PBE+D3(BJ) run on Mg₂N₂Sr in P-3m1, Sb_Mg, 12.5% Sb substitution (remark: doubtful) finished: net spin moment of the cell = 0.111 μB, largest spin moment on one atom = 0.035 μB
MACE-MPA-0 (machine-learned potential) run on AlCu in P6₃/mmc, Mn_Cu, 1 of 18 replaced finished: substitution energy = -0.2 eV
rSCAN run on CsRbScTlCl6 in F-43m finished: hole mass (harmonic mean over directions) = 0.662 m_e
rSCAN run on 2H-Ge, (11-20) facet, H-passivated thin film, t = 6.0 Å finished: electron affinity = 3.0 eV
WC run on Hg, (001) film, about 8 Å thick, with In for the outermost Hg finished: work function = 3.6 eV
rev-vdW-DF2 run on Nb₂Se₅Te₃W₂ in P3m1, neutral V_Nb (next to 6 Se), 36-atom supercell finished: density of states within about 0.4 eV of the Fermi level = 0.463 states/eV per atom
DFT (PBEsol) run on CO₆Si₂ in C222 (remark: doubtful) finished: hole mass (harmonic mean over directions) = 2.383 m_e
PET-OMat-S (machine-learned potential) run on Fe₂Ni in I4/mmm, neutral V_Ni, (001) biaxial strain ε = -0.5%, 27-atom cell, Fe-rich limit finished: formation energy = 1.9 eV
HSE06 hybrid DFT run on Hg₃Te₄Zn in P-43m finished: calculated band gap = 0.4 eV
r²SCAN+D3(BJ) run on rhombohedral InSe, ultrathin sheet, number of layers: 1 finished: ionization energy = 6.3 eV
DFT (PBE) run on Ge₃LaRh in I4mm, (100) facet, slab thickness = 4.5 Å finished: mean distance to the nearest neighbour = 2.630 Å, distance between the film's outermost nuclei = 2.662 Å, shortest distance between two atoms = 2.477 Å
DFT (PBEsol) run on O₄TiZr in C2 finished: highest zone-centre vibration of the computed cell = 821.6 cm⁻¹
DFT (PBE) run on Se₄SnTa in C2/m, ultrathin sheet, number of layers: 1 (remark: doubtful: it includes the strain energy of another functional's geometry) finished: formation energy = -0.5 eV/atom
DFT-LDA run on Be₂Cd₂HgTe₅ in R3m, (11-20) facet, slab thickness = 8.6 Å finished: surface energy = 0.3 J/m2
DFT (PBEsol) run on Al₇As₄GaP₄ in Pmm2, neutral V_P (next to 3 Al and 1 Ga), 32-atom supercell (remark: doubtful) finished: net spin moment of the cell = 0.334 μB, largest spin moment on one atom = 0.041 μB
DFT (PBE) run on HfSi₄Ti in F222, neutral Cᵢ, 36-site supercell, all Δμ = 0 relative to the elemental phases (remark: doubtful: it includes the strain energy of another functional's geometry) finished: formation energy = 2.1 eV